## MgO2 [Pa-3], Li substituting for Mg, 1 in 16
GGA-PBEsol results
total spin magnetic moment of the cell: 0.998 μ_B
maximum local spin moment: 0.061 μ_B

## In3N2P [P1, #1], Ge-for-N substitution (Ge_N) (site 3 of 4), 1 in 8
optB86b-vdW results
remark: doubtful
total spin magnetic moment of the cell: 0.216 μ_B
maximum local spin moment: 0.063 μ_B

## NiBi2F8, neutral F vacancy (next to 1 Ni) in a sheet, 33-atom cell
r²SCAN results
total spin magnetic moment of the cell: 5 μ_B
maximum local spin moment: 1.748 μ_B

## SiO2 [I-42d, #122], Fe-for-Si substitution (Fe_Si), 25% Fe
WC results
total spin magnetic moment of the cell: 4 μ_B

## barium thorium silver selenide (Ba2ThAg2Se5) [C2/m, #12], La-for-Ba substitution (La_Ba), 1 in 6
BEEF-vdW results
remark: doubtful
total spin magnetic moment of the cell: 0.499 μ_B
maximum local spin moment: 0.083 μ_B

## copper manganese iron oxide (CuMnFe4O8) [F-43m, #216], neutral Mn-on-Fe antisite (Mn_Fe), 28-atom cell
HSE results
remark: doubtful
total spin magnetic moment of the cell: 47 μ_B
maximum local spin moment: 4.560 μ_B

## perovskite RbCaH3, Y-for-Ca substitution (Y_Ca), 7.14% Y
AM05 results
remark: doubtful
total spin magnetic moment of the cell: 0.246 μ_B
maximum local spin moment: 0.089 μ_B

## silver aluminum oxide (AgAlO2) [P6_3/mmc, #194], vanadium-for-Ag substitution, 1 in 8
MS0 results
total spin magnetic moment of the cell: 2.063 μ_B
maximum local spin moment: 1.897 μ_B

## La2PdZnO6 [R-3], neutral La vacancy, 30-atom cell
r²SCAN results
total spin magnetic moment of the cell: 2.999 μ_B
maximum local spin moment: 0.523 μ_B

## Mg3Zn5S8 [P3m1], P substituting for S (site 5 of 8), 1 in 24
GGA-PBEsol results
total spin magnetic moment of the cell: 1 μ_B
maximum local spin moment: 0.428 μ_B

## SrSc2O4 [Fd-3m], Hg substituting for Sc, 1 in 8
optB88-vdW results
total spin magnetic moment of the cell: 1 μ_B
maximum local spin moment: 0.185 μ_B

## Cd6STe5 [P3m1, #156], neutral Cd-site vacancy (V_Cd) (site 4 of 6), 36-atom cell
HISS results
remark: doubtful
total spin magnetic moment of the cell: 0.368 μ_B
maximum local spin moment: 0.085 μ_B

## barium manganese platinum oxide (BaMnPtO6) [P312, #149], neutral Pt-on-Mn antisite (Pt_Mn), 54-atom cell
r²SCAN+rVV10 results
total spin magnetic moment of the cell: 3 μ_B
maximum local spin moment: 2.378 μ_B

## CsRbTeF6 [P3, #143], neutral F-site vacancy (V_F) (2-fold site), 27-atom cell
r²SCAN results
total spin magnetic moment of the cell: 1 μ_B
maximum local spin moment: 0.233 μ_B

## Sn2PtS3Se3 [P3m1, #156], Sb-for-Sn substitution (Sb_Sn) (site 2 of 2), 1 in 8
r²SCAN+D3(BJ) results
remark: doubtful: the moment doesn't fit the electron count, so bands are partly filled on this k-mesh
total spin magnetic moment of the cell: 0.556 μ_B
maximum local spin moment: 0.085 μ_B

## magnesium beryllium zinc oxide (MgBeZn2O4) [I-42m, #121], neutral Zn-site vacancy (V_Zn), 40-atom cell
LAK results
total spin magnetic moment of the cell: 2 μ_B
maximum local spin moment: 0.308 μ_B